1. Ag2Al7 [P-31m], (11-20)-oriented surface, 5.1 Å film: DFT (PBEsol) work function 4.3 eV